Calculations on holes in Y11Nb3O24 (P1) with r²SCAN+SOC (remark: The holes are so heavy that they may hop rather than move in bands, which the calculation assumes) yield a 900 K Seebeck coefficient when doped to 1e+18 carriers per cubic centimeter of 808 uV/K, a 900 K Seebeck coefficient when doped to 1e+19 carriers per cubic centimeter of 609 uV/K, a 900 K Seebeck coefficient when doped to 1e+20 carriers per cubic centimeter of 411 uV/K and a 900 K Seebeck coefficient when doped to 1e+21 carriers per cubic centimeter of 211 uV/K.

With r²SCAN, we obtain for orthorhombic Y3BiO7 (Cmcm) a static dielectric constant κ of 21.